DFT results

We ran r²SCAN+rVV10 on a surface N atom (bonded to 4 Si; 1.9 Å below the adsorbate-free surface's top heavy atom; one of 3 alike) beside intact adsorbed SiMe3(NMe2) on adsorbate-free β-Si3N4(10-10) (surface concentration Γ = 0.76 nm⁻²) (remark: a bond of the surface opens) and found that its distance from N to its nearest bonded Si neighbour is 1.85 Å and its largest bonded N–Si distance is 2.08 Å.